Calculated properties

With r²SCAN, we obtain for an O atom (bonded to 1 In and 2 Ga; 2.74 Å from the defect) at an O vacancy holding one H (charge +1; as H on metal; the missing O was bonded to 2 Ga and 1 Zn; nearest metals Ga at 1.8 Å, Zn at 2.0 Å, Ga at 2.7 Å, Zn at 3.1 Å and Zn at 3.6 Å) in a-InGaZnO4 (low density, 5.24 g/cc) (remark: not checked against measurements; a learned potential made the glass; without the cell's charged background, about 0.2 eV higher per unit of positive charge; with the core hole its sign may differ) an initial-state chemical shift of the O 1s binding energy from its mean in the defect-free film of 0.04 eV and an initial-state ΔBE(O 1s) vs. the same atom without the defect of 0.05 eV.